| compound | symmetry | case | method | remark | energy of substitution [eV] |
|---|---|---|---|---|---|
| monoclinic Ba3YSb3 | C2/c, #15 | rubidium at the barium position (4-fold site), 1 in every 12 substituted | SevenNet-l3i5+D3(BJ) (machine-learned potential) | - | 1.3 |
| Cr3Si-type trimolybdenum silicide | - | gadolinium at the molybdenum position, 1 in every 24 substituted | PBEsol | doubtful | 1.6 |